optB86b-vdW run on HfIr2Zn (Fm-3m), (110) surface, 4.4 Å film (remark: doubtful) finished: density of states N(E) averaged over approximately E_F ± 0.2 eV = 0.549 states/eV per atom
HISS run on Hf4Ru3Ir (No. 139), (100) face, film thickness 6.8 Å finished: density of states N(E) averaged over approximately E_F ± 0.2 eV = 0.457 states/eV per atom
r²SCAN+SOC run on SrPd5Bi2 (No. 71), (001) face, film thickness 11.5 Å finished: density of states N(E) averaged over approximately E_F ± 0.2 eV = 0.524 states/eV per atom
r2SCAN run on U2Cu4As5 (No. 139), (101) face, film thickness 3.9 Å finished: density of states N(E) averaged over approximately E_F ± 0.2 eV = 0.623 states/eV per atom, DOS spin polarization near E_F = 30.09 %, maximum site-projected spin moment = 1.855 μ_B
r²SCAN+rVV10 run on Y3NiIn2Ga3 (No. 189), (10-10) face, film thickness 6.1 Å finished: density of states N(E) averaged over approximately E_F ± 0.2 eV = 0.781 states/eV per atom
WC run on SrGa2Al (No. 62), (001) face, film thickness 11.4 Å (remark: doubtful) finished: density of states N(E) averaged over approximately E_F ± 0.2 eV = 0.422 states/eV per atom
r2SCAN run on HfNiGe (No. 186), (10-10) face, film thickness 14.0 Å finished: density of states N(E) averaged over approximately E_F ± 0.2 eV = 0.449 states/eV per atom
LDA run on Co3Cu (No. 123) finished: density of states N(E) averaged over approximately E_F ± 0.2 eV = 1.213 states/eV per atom, mean carrier speed at the Fermi energy = 2.616 10⁵ m/s, DOS spin polarization near E_F = -66.83 %, maximum site-projected spin moment = 1.489 μ_B
PBEsol run on LaIrGe (No. 198), (001) face, film thickness 6.5 Å finished: density of states N(E) averaged over approximately E_F ± 0.2 eV = 0.696 states/eV per atom
HSE03 run on Y3N2 (R-3m) finished: density of states N(E) averaged over approximately E_F ± 0.2 eV = 0.500 states/eV per atom
r2SCAN run on Ni2AsSe2 (No. 194), two-dimensional structure, 4-layer finished: density of states N(E) averaged over approximately E_F ± 0.2 eV = 0.468 states/eV per atom
vdW-DF run on Sr2AuCu (No. 11) finished: density of states N(E) averaged over approximately E_F ± 0.2 eV = 0.555 states/eV per atom